- amorphous InGaZnO4 (cooled at 3 K/ps), O atom (bonded to 3 In; 3.00 Å from the defect) at interstitial H (charge +1; as a hydroxyl; nearest metals Zn at 2.4 Å, Zn at 2.5 Å, In at 2.6 Å, Ga at 2.9 Å and In at 3.0 Å): r2SCAN meta-GGA (remark: not checked against measurements; a learned potential made the glass; includes a lasting rearrangement of the glass; without the cell's charged background, about 0.2 eV higher per unit of positive charge; with the core hole its sign may differ) initial-state O 1s binding-energy shift (relative to its element's mean in the defect-free film) -0.52 eV, initial-state O 1s binding-energy shift (relative to the same atom without the defect) 0.04 eV
- α-Al2O3 in R-3c, #167, Sr_Al, defect charge -1, Sr relaxes away from the ideal site: GGA-PBEsol on-site force constant of Sr (softest direction) 10.7 eV/Å², on-site force constant of Sr (intermediate direction) 28.2 eV/Å², on-site force constant of Sr (stiffest direction) 28.2 eV/Å²
- CH3CH2CH2CH3* → CH3CH2CH2CH2* + H* step on the Al-terminated γ-TiAl(110) slab: rev-vdW-DF2 (remark: not checked against measurements) reaction energy (each species adsorbed separately) 0.21 eV
- CH3CH2OH* dissociation to CH3CHOH* + H* on Br/Mo(110) with 5.3 Br atoms/nm², cell cross-section 1.12 nm^2: rev-vdW-DF2 (remark: the barrier may be too high, as the path starts above the reactants' lowest state; the layer rearranges into a higher form than its reference, and a lower one may exist) C-H distance in the transition state (breaking bond) 1.51 Å, magnitude of the transition state's imaginary frequency (rigid slab) 996 cm-1, net Bader charge on the adsorbate in the transition state -0.34 e, zero-point correction to the forward barrier -0.17 eV
- otherwise Cl-terminated Si(001)-2×1, band of the antisymmetric As-Cl stretch of Cl bonded to As (one mode per cell) at the reacting site after the step AsCl3(g) → AsCl2* + Cl* (at the two atoms of one dimer (bare Si and bare Si)), supercell cross-section 2.4 nm²: r2SCAN+rVV10 (remark: the product may have lower forms) mean length of the stretching bonds 2.184 Å, Cartesian force constant between the bond's two atoms (along the bond) 12.3 eV/Å²
- the reaction CC(O)CHC(C)O* → CHC(C)O* + CCO* on Rh(211): rev-vdW-DF2 (remark: not checked against measurements) reaction energy (each species adsorbed separately) 0.15 eV
- α-quartz O2Si, Al_Si-Ge_Si pair, charge 0, spin 1/2, about C1 symmetry, nucleus: O with 1 Si at 1.60 Å and 1 Al at 1.71 Å, 2.63 Å from the atom with the most spin: r2SCAN on HSE06 geometries (remark: HSE06, which gave the structure, may spread the hole too far; the sign means little, as η is near 1) quadrupole coupling eQVzz/h of ¹⁷O 3.38 MHz
- nitrogen-on-oxygen substitutional defect in amorphous indium-gallium-zinc oxide (In:Ga:Zn molar ratio of 2:1:2), site-averaged: HSE06 hybrid DFT (remark: a learned potential made the glass; not checked against measurements, and a related check on crystals missed; a single hole may be bound too weakly) transition level below conduction band (+1/0) 0.58 eV, transition level below conduction band (0/-1) 0.77 eV, transition level above valence band (+1/0) 1.73 eV, transition level above valence band (0/-1) 1.54 eV
- amorphous In-Ga-Zn oxide (In:Ga:Zn = 2:1:3), Zn atom (bonded to 4 O; 2.99 Å from the defect) at interstitial H (charge +1; as a hydroxyl; nearest metals Zn at 2.3 Å, In at 2.3 Å, Zn at 2.4 Å, Ga at 2.7 Å and Zn at 3.0 Å): LAK on r2SCAN geometries (remark: such values missed their lab check; a learned potential made the glass) quadrupole coupling C_Q of ⁶⁷Zn 18.1 MHz
- amorphous HfO2 with 6.7 OH/nm², reaction [C2H3O2]* + HfCp(NMe2)3 → NMe2* + [C2H3O2]Hf(C5H5)(NMe2)2* (HfCp(NMe2)3 = (cyclopentadienyl)tris(dimethylamido)hafnium) at a full inhibitor layer of acetic acid (bound by AcOH + OH* → C2H3O2* + H2O; 6.7 per nm²), less one molecule per cell,, A = 1.19 nm², P = 10 Pa: transition-state theory on r2SCAN+rVV10 (remark: not checked against measurements; one patch of a glass that a learned potential made; the product can fall back, so it assumes a further step that takes 1 s; with estimated vibrations) log10 of the net rate per site in s⁻¹, ignoring competing reactions (150 °C) -32.7, log10 of the net rate per site in s⁻¹, ignoring competing reactions (250 °C) -30.3, log10 of the net rate per site in s⁻¹, ignoring competing reactions (350 °C) -28.7
- the gas-phase reaction GeMe3Cl → GeMe3 + Cl: PBE0-D3(BJ) Ge-Cl distance to the leaving ligand in the reactant 2.183 Å, total Wiberg-Mayer bond order to the leaving ligand 0.82, relaxed force constant of the bond that breaks 215 N/m, Bader charge on the leaving ligand in the reactant -0.62 e, electronic dissociation energy to unrelaxed fragments 445 kJ/mol
- bare W(110), reaction HfCp(NMe2)3 → C11H22HfN3* + H* (by C-H scission; HfCp(NMe2)3 = (cyclopentadienyl)tris(dimethylamido)hafnium) at a full inhibitor layer of (dimethylamino)trimethylsilane (bound by SiMe3(NMe2) → SiC5H14N* + ½ H2; 2.0 per nm²), 1.48 nm² cell, gas at 10 Pa: transition-state theory on rev-vdW-DF2//r2SCAN+rVV10 (remark: not checked against measurements; assumes that the H is carried off; the inhibitors move aside, over an unknown barrier; with estimated vibrations) log10 of the net rate per site in s⁻¹, ignoring competing reactions (150 °C) -14.5, log10 of the net rate per site in s⁻¹, ignoring competing reactions (250 °C) -13.1, log10 of the net rate per site in s⁻¹, ignoring competing reactions (350 °C) -12.1
- adsorbed HBr on the Si-terminated (111) surface of C54-phase TiSi2 at a preadsorbed Si coverage of 18.4 atoms nm⁻², cell cross-section 1.36 nm^2: rev-vdW-DF2 (remark: the surface itself rearranges; the layer rearranges into a lower form than its reference; an adsorbed state may be short-lived; the layer is metastable) Br-H bond length within the adsorbate 1.51 Å
- the sublimation Nb2Cl10(s) → Nb2Cl10(g), molecular crystal, space group C2/m, 3 formula units per primitive cell: PBE0-D4//rev-vdW-DF2 (remark: the same calculation in rev-vdW-DF2 missed its lab check on differences between like compounds) static sublimation energy (no vibrations) 106.6 kJ/mol, sublimation enthalpy at 298 K 101.6 kJ/mol, D4 dispersion part of the static sublimation energy 128.9 kJ/mol
- RuO(CH2CHCHCH2)(a) → Ru(CH2CHCHCH2)(a) + O(a) on the Ru(10-15) facet: RPBE//rev-vdW-DF2 (remark: a bond is so stretched that an adsorbate may be little more than its pieces) activation barrier from the adsorbed reactant 0.38 eV
- electron-impact fragmentation of ZnH(NiPr2) gas into the cation Zn(NiPr2)⁺ and the atomic anion H⁻: r2SCAN-D4//ωB97X-D3(BJ) (remark: not checked against measurements; a ground state's spin is unsure) thermochemical threshold energy at 0 K 9.57 eV
- isolated system of one neutral titanium atom and one neutral tellurium atom, lowest-energy state found, zero impact parameter, as a function of c.m. collision energy: scalar-relativistic Hartree-Fock (remark: not checked against measurements) distance of closest approach (at 1000 eV) 0.612 Å, distance of closest approach (at 3000 eV) 0.4259 Å
- S substituting for Cu at the coincidence interface of Al-terminated θ-CuAl2(001) with O-terminated α-quartz SiO2(0001), solute at an Cu site, 1.6 Å from the interface plane, 1.08 nm² of interface per solute atom, matching 3:5 surface unit cells, rotated 15°, SiO2 at 3.5% and -0.4% strain: r2SCAN meta-GGA (remark: not checked against measurements; an idealized interface, with no sites tried inside the SiO2; the partner has distorted; the solute relaxes over 1 Å off that site) segregation energy from a substitutional site in bulk CuAl2 (negative if bound) -1.29 eV
- adsorbate-free CoSi2(111) cut to expose an intact Si-Co-Si sandwich layer, C atom (in C3H5O; bonded to O and C, and to Co of the surface) of reacted EtCOOH (split into C3H5O (on Co and Si) and OH (on Si)), adsorption density 0.91 nm⁻²: PBEsol ΔSCF on r2SCAN+rVV10 geometries (remark: not checked against measurements; other products may be lower) core-level C 1s binding-energy shift (relative to C bonded to 2 O and C in gaseous EtCOOH, after adding the adsorbate-free surface's work function) -4.48 eV
- isolated copper adatom on the (0001) surface of cobalt subjected to 3% tensile biaxial strain: transition-state theory on r2SCAN+rVV10 with RPBE's prefactor (remark: not checked against measurements; only a scale, as the barrier is under 3 kT) rate per path of hopping in the easiest direction (25 °C) 9.7e+10 s⁻¹, rate per path of hopping in the easiest direction (100 °C) 1.7e+11 s⁻¹, rate per path of hopping in the easiest direction (250 °C) 3.3e+11 s⁻¹, rate per path of hopping in the easiest direction (400 °C) 4.8e+11 s⁻¹
- monoclinic O2Zr in P21/c, #14, Cu hopping between interstitial positions, path: the lowest for long-range travel within one plane, charge +1: r2SCAN meta-GGA (remark: not checked against measurements) lowest principal value of the saddle's elastic dipole less the ground state's orientation average (positive if it expands the crystal) -2.2 eV, middle principal value of the saddle's elastic dipole less the ground state's orientation average (positive if it expands the crystal) 12.7 eV, highest principal value of the saddle's elastic dipole less the ground state's orientation average (positive if it expands the crystal) 16.2 eV
- amorphous Ga-Zn oxide (Ga:Zn = 1:5), O atom (neighbours Ga at 1.88 Å (which has 4 O), Ga at 1.89 Å (4 O), Zn at 2.06 Å (3 O), Zn at 2.31 Å (4 O); 3.66 Å from the defect) at an O vacancy holding one H (charge 0; as H on metal; the missing O was bonded to 1 Ga and 3 Zn; nearest metals Ga at 1.6 Å, Zn at 2.0 Å, Zn at 2.1 Å, Zn at 2.8 Å and Ga at 3.2 Å): HSE06 on r2SCAN geometries (remark: a learned potential made the glass; this form is never the stable one in HSE06) net s spin on the atom (in its PAW sphere) 0.005 electrons, net p spin on the atom (in its PAW sphere) 0.027 electrons
- gas-phase dissociative ionization e⁻ + P(vinyl)3 → P(vinyl)2 + C2H3⁺ + 2 e⁻: r2SCAN-D4//ωB97X-D3(BJ) (remark: not checked against measurements) thermochemical threshold energy at 0 K 11.53 eV
- O_i defect in amorphous Ga-Zn oxide, cation ratio Ga:Zn = 1:2, site of a peroxide dumbbell at defect charge 0, one O lying 1.89 Å from Ga and 1.98 Å from Zn, its partner 1.96 and 1.98 Å from two Zn atoms: HSE06 (relaxed in HSE06) (remark: a learned potential made the glass; not checked against measurements, and a related check on crystals missed; the RPA puts such levels lower in energy; one site in one model) transition level below conduction band (0/-2) 1.34 eV